Calculated properties

Task: estimate the HSE06 result for a neutral native Mg interstitial (Mg$_\text{i}$) in trigonal BaMgAu [P31m] (27-site supercell, all Δμ = 0 relative to the elemental phases) (remark: doubtful: it includes the strain energy of another functional's geometry).
Answer: formation energy E$_{f}$ 1.42 eV

Task: estimate the PET-OMat-S (machine-learned potential) result for the neutral Ni vacancy (V$_\text{Ni}$) (site 1 of 4) in rhombohedral Sc$_{3}$Ni$_{8}$In [R3m] (36-site supercell, all Δμ = 0 relative to the elemental phases).
Answer: formation energy E$_{f}$ 1.50 eV

Q: What does PBEsol give for the neutral S vacancy (V$_\text{S}$) (next to 1 Hf and 2 Re) in rhombohedral HfRe$_{3}$S$_{4}$Te$_{4}$ [R3m] (24-site supercell, all Δμ = 0 relative to the elemental phases)?
A: The formation energy E$_{f}$ is 3.57 eV.

Task: estimate the PBEsol result for a neutral Ir-on-Ni antisite in CaIrNi [C2/m] (36-atom cell, from the pure elements).
Answer: formation energy E$_{f}$ -0.30 eV

Q: What does HSE06 give for the neutral F vacancy (V$_\text{F}$) in trigonal Ag$_{6}$Mo$_{2}$O$_{7}$F$_{3}$Cl [P3m1] (38-site supercell, all Δμ = 0 relative to the elemental phases) (remark: doubtful: it includes the strain energy of another functional's geometry)?
A: The formation energy E$_{f}$ is 4.95 eV.

Task: estimate the PBEsol result for a neutral Fe-on-Ni antisite defect (Fe$_\text{Ni}$) (site 4 of 5) in monoclinic Fe$_{3}$PtNi$_{8}$ [P2/m] (24-site supercell, all Δμ = 0 relative to the elemental phases).
Answer: formation energy E$_{f}$ 0.18 eV

Q: What does LDA give for a neutral Pd vacancy in Sr2Pd4Zn5 [Fmmm] (33-atom cell, from the pure elements) (remark: doubtful: it includes the strain energy of another functional's geometry)?
A: The formation energy E$_{f}$ is 2.02 eV.

Q: What does rev-vdW-DF2 give for the neutral Y vacancy (V$_\text{Y}$) in tetragonal YTaAl [P4/nmm] (24-site supercell, all Δμ = 0 relative to the elemental phases)?
A: The formation energy E$_{f}$ is 3.42 eV.

Task: estimate the r2SCAN+D3(BJ)-ATM result for a neutral native Y interstitial (Y$_\text{i}$) in tetragonal SrCa$_{2}$YPt [P4/mmm] (30-site supercell, all Δμ = 0 relative to the elemental phases) (remark: doubtful: it includes the strain energy of another functional's geometry).
Answer: formation energy E$_{f}$ 0.38 eV

Task: estimate the PET-OMat-S (machine-learned potential) result for a neutral Fe-on-Ni antisite defect (Fe$_\text{Ni}$) (site 3 of 3) in orthorhombic Fe$_{3}$CoPtNi$_{3}$ [Fmmm] (32-site supercell, all Δμ = 0 relative to the elemental phases).
Answer: formation energy E$_{f}$ 0.28 eV

Q: What does LDA give for the neutral Al vacancy (V$_\text{Al}$) (site 2 of 3) in monoclinic Ga$_{3}$Al$_{4}$BN$_{8}$ [Cm] (32-site supercell, all Δμ = 0 relative to the elemental phases) (remark: doubtful: it includes the strain energy of another functional's geometry)?
A: The formation energy E$_{f}$ is 9.37 eV.

Task: estimate the PBEsol result for a neutral As-on-P antisite defect (As$_\text{P}$) (site 2 of 3) in rhombohedral In$_{8}$P$_{3}$As$_{5}$ [R3m] (48-site supercell, all Δμ = 0 relative to the elemental phases).
Answer: formation energy E$_{f}$ 0.00 eV